Computed values

Crystal & Symmetry & Functional & Result \\
\hline
tetragonal Sc$_3$RuPt$_2$ & P4/mmm & r2SCAN & second-order elastic constant C$_{11}$ 242 GPa; second-order elastic constant C$_{12}$ 126 GPa; second-order elastic constant C$_{13}$ 101 GPa; second-order elastic constant C$_{33}$ 256 GPa; second-order elastic constant C$_{44}$ 60.1 GPa; second-order elastic constant C$_{66}$ 68.2 GPa \\
hexagonal Gd(OH)$_3$ & P6$_3$/m & r2SCAN & n(H 1s) per atom summed over filled states 0.3; mean energy of the filled hydrogen 1s states measured from the valence band edge -5.30 eV \\